Computed values

non-crystalline In-Ga oxide of metal composition In:Ga = 2:1, 14 non-hydroxyl O atoms (those within 4 Å of the defect) at interstitial H (charge -1; as a hydroxyl; nearest metals In at 2.5 Å, Ga at 2.7 Å, In at 2.8 Å, In at 2.8 Å and Ga at 2.9 Å) / DFT (r2SCAN) (remark: not checked against measurements; a learned potential made the glass; it may ionize in a larger cell; metals trap two of the electrons, and in HSE06 such forms are almost never as stable as charge +1; includes a lasting rearrangement of the glass; without the cell's charged background, about 0.2 eV higher per unit of positive charge) / average initial-state O 1s core-level binding energy shift relative to the same atoms in the defect-free structure -0.15 eV
HfZrO4 (Pc), Al on Hf's site next to Y on Hf's site, polar orthorhombic phase, Hf and Zr in alternate (001) planes, charge -1, spin 1/2, about C1 symmetry, nucleus: Al with 6 O at 1.90 to 2.01 Å, part of the defect, 1.9 Å from the atom with the most spin / PBEsol on HSE06 geometries (remark: this charge is never the stable one; the isotropic part lacks core polarization) / isotropic component of the aluminum-27 hyperfine interaction -24.7 MHz / axial part b of the aluminum-27 hyperfine interaction (A∥ = A_iso + 2b) 0.81 MHz
the reaction MoO2Cl2* → MoO2Cl* + Cl* on Si-terminated Mo3Si(110) precovered with 3.7 N(CH3)2 per nm², 1.35 nm² cell / harmonic transition-state theory on rev-vdW-DF2 (remark: this method missed its lab check on clean surfaces' barriers; the layer rearranges into a higher form than its reference, and a lower one may exist; the search may have missed a lower arrangement of the layer; may be too fast, as any rise to the separated fragments isn't counted) / log10 kf(200 °C) in s⁻¹ 6.3 / log10 kf(300 °C) in s⁻¹ 7.5 / log10 kf(400 °C) in s⁻¹ 8.3 / log10 of the reactive sticking coefficient at 300 °C, neglecting site blocking by the layer 0.0
elemental silicon (No. 227), He interstitial at the 30° Shockley partial dislocation, Burgers vector 1/6⟨112⟩, line along ⟨110⟩, glide plane (111), core structure: glide set, with its core atoms paired along the line, one defect per 15.4 Å of line / DFT (r2SCAN) / nearest-neighbour distance of He in the bulk, charge state 0 2.40 Å / Löwdin charge of He in the bulk, charge state 0 0.06 e / relaxation volume in the bulk, charge state 0 4.4 Å³
non-crystalline In-Zn oxide of metal composition In:Zn = 2:1, In atom (bonded to 5 O; 3.69 Å from the defect) at an O vacancy with one H 3.7 Å away (charge -1; as H on metal; the missing O was bonded to 1 In and 2 Zn; the metals nearest to the vacant site are Zn at 1.7 Å, In at 1.8 Å, Zn at 1.8 Å, Zn at 3.0 Å and In at 3.4 Å) / LAK on r2SCAN geometries (remark: such values missed their lab check, which had only other elements; a learned potential made the glass; it may ionize in a larger cell; metals trap two of the electrons, and in HSE06 such forms are almost never as stable as charge +1) / ¹¹⁵In NMR quadrupolar coupling parameter C_Q -169 MHz
amorphous oxide with a metal composition of In:Ga:Zn = 3:1:1, O atom (bonded to 2 In and 2 Zn at 1.91 to 2.20 Å), undefected host, quenched structure no. 8 / LAK on r2SCAN geometries (remark: such values missed their lab check; a learned potential made the glass) / ¹⁷O NMR quadrupolar coupling parameter C_Q 2.52 MHz
rutile germanium(IV) oxide (No. 136), ruthenium-for-germanium substitution / DD-RSH-CAM (remark: a further charge may be stable) / lowest stable charge state -1 e
InCl2F + HF → InClF2 + HCl (gas-phase protonolysis) / ωB97M-V//ωB97X-D3(BJ) / H(products) − H(reactants) at 298 K 55.9 kJ mol⁻¹ / free enthalpy of reaction ΔrG at 100 °C and 1 bar 54.3 kJ mol⁻¹ / free enthalpy of reaction ΔrG at 200 °C and 1 bar 53.8 kJ mol⁻¹ / free enthalpy of reaction ΔrG at 300 °C and 1 bar 53.4 kJ mol⁻¹ / free enthalpy of reaction ΔrG at 400 °C and 1 bar 52.8 kJ mol⁻¹
CuAu-ordered GaAlAs2, barium-for-aluminum substitution, alloy with ordered site occupancies / DD-RSH-CAM (remark: this method missed its lab check) / (+/0) level relative to the valence band maximum 0.36 eV / (+/0) level's depth below the conduction band minimum 1.65 eV / (0/-) level relative to the valence band maximum 0.83 eV / (0/-) level's depth below the conduction band minimum 1.18 eV
β-phase Ga2O3 (010) facet with a hydroxyl layer of 5.8 terminally bound and 5.8 bridge-bonded OH per nm², surface Ga atom (bonded to 5 O, and to O of the adsorbate; 1.8 Å below the adsorbate-free surface's top heavy atom) beside the adsorbed product of the step O-GaEt2* + N2O → O-GaEt(OEt)* + N2 (earlier: GaEt3 binds at O-H and loses Et as C2H6), 0.73 nm⁻² coverage / r2SCAN ΔSCF on r2SCAN+rVV10 geometries (remark: its lab check passed, but had no case like this; its calibration, in a metal, may not carry over; the product may have lower forms) / Ga 2p3/2 BE (vs. E_vac of the adsorbate-free surface, one-point calibration to experiment) 1122.34 eV
gas-phase ligand exchange Ru(CH2CHCH2)2(cod) + SiH3N(CH3)2 → Ru(CH2CHCH2)(N(CH3)2)(cod) + SiH3CH2CHCH2, cod: 1,5-cyclooctadiene / PW6B95-D3(BJ)//ωB97X-D3(BJ) (remark: not checked against measurements) / H(products) − H(reactants) at 298 K 144.3 kJ mol⁻¹
gas-phase ion-pair formation e⁻ + AlH(NMe2) → AlH⁻ + NMe2⁺ (rearranged) + e⁻ / r2SCAN-D4//ωB97X-D3(BJ) (remark: not checked against measurements) / thermochemical onset at 0 K 8.19 eV
non-crystalline In-Zn oxide of metal composition In:Zn = 1:3, O atom (bonded to 3 In and 1 Zn; 3.00 Å from the defect) at an O vacancy holding one H (charge -1; as H on metal; the missing O was bonded to 1 In and 3 Zn; nearest metals Zn at 1.9 Å, Zn at 2.0 Å, Zn at 2.1 Å, In at 2.2 Å and Zn at 3.1 Å) / DFT (r2SCAN) (remark: not checked against measurements; a learned potential made the glass; it may ionize in a larger cell; metals trap two of the electrons, and in HSE06 such forms are almost never as stable as charge +1; without the cell's charged background, about 0.2 eV higher per unit of positive charge; with the core hole its sign may differ) / O 1s XPS binding energy shift (initial-state approximation) referenced to the mean of all O sites in the defect-free film -0.12 eV / change in the atom's initial-state O 1s binding energy on introducing the defect -0.17 eV
amorphous In-Zn oxide (In:Zn = 1:5), O atom (neighbours Zn at 1.94 Å (which has 3 O), Zn at 1.98 Å (4 O), Zn at 2.05 Å (4 O), Zn at 2.25 Å (3 O); 2.91 Å from the defect) at an O vacancy (charge 0; the missing O was bonded to 1 In and 3 Zn; nearest metals Zn at 1.5 Å, Zn at 2.0 Å, Zn at 2.4 Å, In at 2.5 Å and Zn at 3.1 Å) / HSE06 ΔSCF on r2SCAN geometries (remark: not checked against measurements; a learned potential made the glass) / XPS chemical shift ΔEb of the O 1s level relative to its mean in the defect-free film -0.38 eV
clean RuO2(110) surface, ordered monolayer of the carboxylic acid C19H38O2 (R-COOH → RCOO* + H*, R = octadecyl, H* on a surface anion), grafting density 2.55 molecules/nm², 1 per simulation cell / optB88-vdW on rev-vdW-DF2 geometries (remark: this kind of calculation missed its lab check; r2SCAN+rVV10's magnetism here may be an artefact; such changes were mostly too negative; noisy by about 0.05 eV; without spin, though the layer may be magnetic) / work function shift relative to the uncoated surface -0.98 eV
SnF4 (001) surface, ligand transfer F* + TiCl4 → Cl* + TiFCl3, which hands Cl to a top Sn atom (originally bonded to 6 F; already with 2 Cl in place of as many F), simulation cell with a 1.65 nm² cross-section parallel to the surface / HSE06-D3(BJ)//r2SCAN+rVV10 (remark: r2SCAN+rVV10 missed its lab check on barriers; a higher saddle may lie on the way; a lower path may exist) / energy barrier from the adsorbed state 0.92 eV / transition state energy with respect to the separated reactants 0.48 eV / ETS − E_products(ads) 0.48 eV / overall energy barrier, desorption included (largest energy rise from any state to any later state) 0.92 eV
(101)-oriented α-cristobalite SiO2 with a single-silanol surface concentration of 4.9 × 10¹⁴ cm⁻², Cl atom (bonded to Al; accepting 2 H bonds from O) of intact adsorbed [AlMe2Cl]2, 0.61 nm⁻² coverage / PBEsol ΔSCF on r2SCAN+rVV10 geometries (remark: not checked against measurements; partly dissociated, with a bond stretched by over 18%) / core-level Cl 2p3/2 binding-energy shift (relative to Cl bonded to 2 Al in gaseous [AlMe2Cl]2) -1.27 eV
unsupported (010) nanosheet comprising 6 cationic layers of orthorhombic Pca21-ZrO2, polar c axis, -3% in-plane biaxial strain, unpassivated / r2SCAN on r2SCAN+rVV10 geometries (remark: not checked against measurements; it may have no barrier to the lower form; only metastable) / γ_surf (mean of both faces, relative to the equally strained crystal) 1.84 J/m^2 / energy relative to the unstrained bulk monoclinic (P21/c) phase 623.7 meV per cation / absolute vacuum-level difference between the two surfaces 0.03 eV
SiH2Cl2* → SiH2Cl* + Cl* step on Co/Si-terminated CoSi(100) carrying 3.2 preadsorbed N,N'-dimethylacetamidinate (Me-amd) ligands per nm², 1.56 nm² cell, Me-amd: N,N'-dimethylacetamidinate / RPBE//rev-vdW-DF2 (remark: it may split as it lands; the layer has a lower arrangement that the search missed; the reactant is unbound in this method, so this means little) / ETS − EIS, with the adsorbed reactant as initial state 1.92 eV
*CHCHCCHO → *CHCHCCH + *O over Ir(100) / optB88-vdW//rev-vdW-DF2 (remark: the same calculation in rev-vdW-DF2 missed its lab check; the barrier may be too low, as DFT didn't follow the whole path) / ETS − EIS, with the adsorbed reactant as initial state 1.09 eV
amorphous SnO2, one triplet O2 molecule, at one cell's bottleneck, in a ring of 5 Sn and 5 O atoms, centred 1.64 Å from the nearest atom of the undisturbed glass, closest contact O to O 2.04 Å / r2SCAN+rVV10 (remark: not checked against measurements; a learned potential made the glass; the search can miss sites where the gas takes an electron or reacts; the gas is partly an ion, which semilocal DFT favours; some of the gas's spin passes to the glass; a lower path may be missing) / permeation barrier (highest point on the lowest-barrier path through the glass, relative to the free gas) 3.67 eV / diffusion activation energy ED (maximum along the most favourable pathway through the glass, measured from the most stable site) 2.68 eV / ZPE correction to the activation energy of permeation 0.06 eV
excess Pt atom in non-crystalline Ta40W35Si25, initially placed in the largest voids and relaxed, averaged over sites / DFT (r2SCAN) (remark: this method missed its lab check; a learned potential made the glass; the glass settled further at some sites; single hops understate the barrier to diffusion) / smallest single-jump activation barrier 1.38 eV / E_sol at the TS of the minimum-barrier hop (vs. bulk Pt) 1.00 eV
aqueous conversion of [Hf(C6H10NO4)(OH)(H2O)2] (distorted capped trigonal prismatic, singlet, ligand bound by 2 alcohol O, 1 amine N and 1 carboxyl O) to [Hf(C6H10NO4)(OH)(H2O)] (octahedral, singlet, ligand bound by 2 alcohol O, 1 amine N and 1 carboxyl O), balanced by liquid water; ligand, in any protonation state: bicinate / ωB97M-V/SMD//B3LYP-D4 with no outer waters (remark: not checked against measurements) / standard-state Gibbs free energy change (25 °C) 0.0 kJ mol⁻¹
Cu3Al (No. 59), freestanding 0.84-nm-thick (100)-oriented thin film, [010] transport at 300 K, 4 atomic layers, axes labelled so that a is shorter than b / RPBE on rescaled r2SCAN geometries (remark: not checked against measurements) / ballistic conductance per unit width 9.75 G₀/nm / area-normalized ballistic conductance 0.882 ×10¹⁵ S/m² / ballistic conductance per unit area relative to bulk 0.925 / conductivity ratio σ/σ_bulk assuming equal, constant relaxation times 0.854
gaseous BMe2(dmp), name: (3-dimethylaminopropyl)dimethylborane / G0W0@ωB97X-D3(BJ)//ωB97X-D3(BJ) / IE of occupied level 1, numbered from the top with degenerate levels merged 9.4 eV / IE of occupied level 2, numbered from the top with degenerate levels merged 9.7 eV / IE of occupied level 3, numbered from the top with degenerate levels merged 10.7 eV / IE of occupied level 4, numbered from the top with degenerate levels merged 11.6 eV / IE of occupied level 5, numbered from the top with degenerate levels merged 11.8 eV / IE of occupied level 6, numbered from the top with degenerate levels merged 12.3 eV
gaseous CoCp(CO)(N2), name: carbonyl(cyclopentadienyl)(dinitrogen)cobalt / ωB97M-V//ωB97X-D3(BJ) (remark: spin-contaminated) / Co 3d contribution to the orbital occupied by the extra electron in the fragmented anion 66 % / Co 4s contribution to the orbital occupied by the extra electron in the fragmented anion 22 % / C 2p contribution to the orbital occupied by the extra electron in the fragmented anion 6 % / ⟨r²⟩^(1/2) of the extra electron's orbital in the dissociated anion 1.4 Å
amorphous oxide with a metal composition of In:Ga:Zn = 3:1:2, O atom (bonded to 3 In and 1 Zn; 2.95 Å from the defect) at an O vacancy (charge +2; the missing O was bonded to 4 In; nearest metals In at 2.3 Å, In at 2.4 Å, In at 2.5 Å, In at 2.6 Å and Ga at 3.5 Å) / LAK on r2SCAN geometries (remark: such values missed their lab check; a learned potential made the glass) / ¹⁷O NMR quadrupolar coupling parameter C_Q 2.64 MHz
gas-phase ligand-exchange reaction Mo(C2H5)Cl3 + Zn(C2H5)2 → Mo(C2H5)2Cl2 + Zn(C2H5)Cl / ωB97X-D3(BJ) / interatomic distance R(Mo-C) of the newly created bond in the first product 2.07 Å / Mayer bond order of the new Mo-C bond in the first product 1.04 / first product's Hirshfeld charge on molybdenum 0.55 e / d(Zn–Cl) of the new bond in the second product 2.11 Å / Zn-Cl Mayer BO (bond formed, product 2) 1.02 / q(Zn) (Hirshfeld, second product) 0.50 e
Hf2Si2O5N2 in the amorphous state, reaction Si-N + HCl → Si-Cl + H-N of one molecule with one Si-N bond, at one 1.75 Å bond picked for a low transition state, with the attacked Si bonded to 2 O and 2 N, and the leaving N to 3 Si at angles of 110° and 120° to the bond, at the transition state / r2SCAN+rVV10 (remark: a learned potential made the glass; other bonds change too; the attacked bond doesn't fully break; a higher saddle may lie on the way) / imaginary vibrational frequency with the remaining glass atoms frozen 900 cm-1 / leaving-group distance d(Si–N_lg) at the attacked Si 1.80 Å / Si–Cl_mol distance at the attacked Si 3.12 Å / internuclear distance r from the transferred H to the Cl of the attacking molecule 1.53 Å / internuclear distance r from the migrating H to the leaving-group N 1.42 Å
4H-carborundum (No. 186), carbon antisite on the silicon site paired with a fluorine-for-carbon substitution, hk configuration, Si(h) and C(k) sites, total magnetic moment 1 μ_B for q = +2 and 0 μ_B for q = +1 / r2SCAN + one-dimensional multiphonon theory with HSE06 coupling (remark: may be a broken-symmetry spin state; one vibration describes it poorly; other routes probably dominate; such values missed their lab check badly, and real capture can be far faster) / hole capture cross section by direct multiphonon emission at 300 K for the defect in charge state +1 3.6e-22 cm²
gallium monoarsenide, silicon-for-arsenic substitution paired with an arsenic vacancy defect, charge -1, spin 1/2, about C1 symmetry, nucleus: Si with 4 Ga at 2.35 to 2.41 Å, part of the defect, 4.6 Å from the atom with the most spin / r2SCAN on HSE06 geometries (remark: this charge is never the stable one) / atomic spin population (Voronoi partitioning) 0.002 electrons
wurtzite AlN (P63mc), Mn on Al's site, charge +1, spin 3/2, about Cs symmetry, nucleus: Al with 4 N at 1.87 to 1.89 Å, 3.16 Å from the atom with the most spin, mean of 2 alike / hybrid DFT (HSE06) (remark: the isotropic part lacks core polarization) / isotropic component of the aluminum-27 hyperfine interaction 6.26 MHz / axial part b of the aluminum-27 hyperfine interaction (A∥ = A_iso + 2b) 0.82 MHz